With HSEsol, we obtain for HfTiSe4 (P2/m) (+1% biaxial strain in the (100) plane) a calculated band gap E$_g$ of 0.54 eV. With rVV10, we obtain for ordered SnSe$_{0.25}$Te$_{1.75}$ (#8) (remark: doubtful: it relaxed to a cell whose proportions differ from the given one's by over 8%) a V/N of 34.7 Å3/atom. With PET-MAD-S 1.6 (machine-learned potential), we obtain for HfTa2W3 (Amm2) a K$_0$ of 175 GPa. Calculations on Li$_2$CdI$_4$ (lithium cadmium iodide) (#12) with r2SCAN yield a formation energy from the elements of -1.21 eV atom⁻¹.